First-principles data

DFT (r2SCAN) run on CsHF in C2/m, +1.5% uniaxial strain parallel to [100] finished: calculated band gap = 6.20 eV
hybrid DFT (HSE06) run on Ca3In2Ge (calcium indium germanide) in Cmmm (remark: without LO-TO splitting) finished: top optical phonon = 203 cm-1